DFT results

* gas-phase ion-pair dissociation e⁻ + AsCl$_3$ → AsCl$_2$⁺ + Cl⁻ + e⁻: ωB97M-V//ωB97X-D3(BJ) (remark: not checked against measurements) 0 K thermochemical limit for the reaction 8.17 eV